Computed values

compound & system & functional & remark & In 1s binding energy shift in the initial-state approximation, relative to the In mean in the pristine film [eV] & change in the atom's initial-state In 1s binding energy on introducing the defect [eV] \\
\hline
amorphous InGaZnO4 of low density (4.75 g/cm³) & In atom (bonded to 4 O; to 5 O without the defect; 3.73 Å from the defect) at an O vacancy holding two H (charge +2; as one H on metal and a hydroxyl; the missing O was bonded to 1 In, 1 Ga and 1 Zn; nearest metals Ga at 1.8 Å, In at 2.1 Å, Zn at 2.6 Å, Ga at 3.1 Å and Zn at 3.8 Å) & DFT-r2SCAN & not checked against measurements; a learned potential made the glass; without the cell's charged background, about 0.2 eV higher per unit of positive charge; with the core hole its sign may differ & 0.12 & 0.51 \\
non-crystalline In-Zn oxide of metal composition In:Zn = 5:1 & In atom (bonded to 5 O and 1 H; to 5 O without the defect; 2.00 Å from the defect) at an O vacancy holding one H (charge +1; as H on metal; the missing O was bonded to 4 In; nearest metals In at 2.2 Å, In at 2.3 Å, In at 2.5 Å, In at 2.7 Å and Zn at 2.9 Å) & DFT-r2SCAN & not checked against measurements; a learned potential made the glass; without the cell's charged background, about 0.2 eV higher per unit of positive charge; with the core hole its sign may differ & 0.08 & -0.04 \\
a-In–Ga–Zn–O with cation ratio In:Ga:Zn = 2:1:1 & In atom (bonded to 5 O; to 6 O without the defect; 2.47 Å from the defect) at an O vacancy holding one H (charge +1; as H on metal; the missing O was bonded to 4 In; nearest metals In at 2.0 Å, In at 2.3 Å, In at 2.5 Å, In at 2.7 Å and In at 3.6 Å) & DFT-r2SCAN & not checked against measurements; a learned potential made the glass; without the cell's charged background, about 0.2 eV higher per unit of positive charge; with the core hole its sign may differ & 0.77 & 0.50 \\
amorphous In-Ga-Zn oxide (In:Ga:Zn = 4:2:3) & In atom (bonded to 5 O; 3.80 Å from the defect) at an O vacancy (charge +2; the missing O was bonded to 1 In, 1 Ga and 2 Zn; nearest metals Zn at 2.1 Å, In at 2.5 Å, Ga at 2.6 Å, Zn at 2.7 Å and Zn at 3.5 Å) & DFT-r2SCAN & not checked against measurements; a learned potential made the glass; includes a lasting rearrangement of the glass; without the cell's charged background, about 0.2 eV higher per unit of positive charge; with the core hole its sign may differ & 0.06 & 0.18 \\
non-crystalline In-Ga oxide of metal composition In:Ga = 1:1 & In atom (bonded to 6 O; 3.74 Å from the defect) at an O vacancy holding two H (charge 0; as two H on metals; the missing O was bonded to 1 In and 2 Ga; nearest metals Ga at 1.9 Å, Ga at 2.0 Å, In at 2.2 Å, In at 3.2 Å and Ga at 3.2 Å) & DFT-r2SCAN & not checked against measurements; a learned potential made the glass; with the core hole its sign may differ & 0.17 & -0.09 \\
amorphous In2O3 (a-In2O3) & In atom (bonded to 5 O; 3.89 Å from the defect) at interstitial H (charge +1; as a hydroxyl; nearest metals In at 2.7 Å, In at 2.7 Å, In at 2.7 Å, In at 2.8 Å and In at 2.9 Å) & DFT-r2SCAN & not checked against measurements; a learned potential made the glass; without the cell's charged background, about 0.2 eV higher per unit of positive charge; with the core hole its sign may differ & 0.12 & 0.07 \\
non-crystalline In-Ga oxide of metal composition In:Ga = 3:1 & In atom (bonded to 4 O; 3.08 Å from the defect) at an O vacancy holding one H (charge -1; as H on metal; the missing O was bonded to 3 In and 1 Ga; nearest metals In at 2.1 Å, Ga at 2.2 Å, In at 2.5 Å, In at 2.7 Å and In at 3.7 Å) & DFT-r2SCAN & not checked against measurements; a learned potential made the glass; it may ionize in a larger cell; metals trap two of the electrons, and in HSE06 such forms are almost never as stable as charge +1; without the cell's charged background, about 0.2 eV higher per unit of positive charge; with the core hole its sign may differ & 0.41 & -0.01 \\